MACE-MPA-0 (machine-learned potential) gives HfPbPd (F4̄3m) a bulk modulus B0 of 106 GPa. DFT-r2SCAN gives BeCu2GeS4 (C2) a photon energy at which the absorption coefficient reaches 10 μm⁻¹ of 2.000 eV, a R(589 nm) of 33.49 %, a real part of the complex refractive index at 589 nm of 3.547, an extinction coefficient at 589 nm of 0.811, a real part of the complex refractive index at 193 nm of 2.325 and an extinction coefficient at 193 nm of 1.238. SevenNet-l3i5 (machine-learned potential) predicts that Pb₂STe (R3̄m) has a Debye temperature (elastic) of 176.6 K. HSE06+D3 gives carbon disulphide (CS₂) (P4₂/mnm) (remark: doubtful) a hole effective mass (harmonic mean over directions) of 1.118 m_e. rev-vdW-DF2 gives F₂O₂Pd (P1̄) an effective mass of electrons of 2.12 m_e. HSE06@PBE gives MgZnSSe (R3m) (+2% biaxial strain in the (10-10) plane, other dimensions held) a theoretical smallest valence-to-conduction band gap at the same k-point of 2.729 eV. DFT-PBEsol predicts that CrHf₅N₆ (C2/m) (remark: not the ground state) has a mean distance between the hafnium site and the 6 closest atoms of 2.236 Å. HSEsol gives LiSe₂Yb (R3̄m) (on the lattice of LiYbS2) (remark: 4f levels left out) a theoretical smallest valence-to-conduction band gap at the same k-point of 3.365 eV and a hole effective mass (harmonic mean over directions) of 0.432 m_e. DFT-HSE06 predicts that Au₂HgS₂Se₂Si (Fmm2) has a formation energy from the elements of -0.2 eV per atom. vdW-DF-C09 predicts that Zr6GaAl (P-6m2) has a density of electronic states g(E) within roughly 0.2 eV on either side of the Fermi level of 0.855 states/eV per atom. EAM (force field) predicts that MoTa₂W₉ (P3̄m1) (-0.8% biaxial strain in the (11-20) plane) has an E_strained − E_unstrained of 3.356 meV/atom and an average in-plane stress (tensile positive) of -4.217 GPa. AM05 gives Ba₂SnTe₃ (C2/c) (-0.75% biaxial strain in the (001) plane) (remark: doubtful) a hole effective mass (harmonic mean over directions) of 1.002 m_e. DD-RSH-CAM gives NaNbO₆PbSr (F4̄3m) a theoretical energy band gap of 4.5 eV. DFT (LDA) gives B₂Fe₂Mn (P4/mbm) a V/N of 8 Å³ per atom. DFT-r2SCAN predicts that MnMoNiPt (Pmmm) (on the lattice of VMoPtNi) (remark: doubtful) has an average nearest-neighbor distance of 2.612 Å and a mean distance between the manganese site and the 12 closest atoms of 2.675 Å. MACE-MPA-0 (machine-learned potential) predicts that Au₄HfMg₃ (P4/mmm) has a lowest zone-center optical phonon frequency (negative if imaginary) of 42.10 cm⁻¹.